DFT results

Within SG4, Ti2Mo2AgCu3 (P4mm) is found to have a computed band gap Eg of 0.00 eV.
Within AM05, YSc2Pd3 (P4/mmm) (at 10 GPa) is found to have a computed band gap Eg of 0.00 eV.